Calculated properties

| formula | space group | functional | calculated Kane energy of the transition across the least direct gap [eV] |
|---|---|---|---|
| CaSi$_2$Se$_2$ | P$\bar{3}$m1 | r2SCAN | 0.99 |
| MoO2Cl2 | Cc | r2SCAN | 0.05 |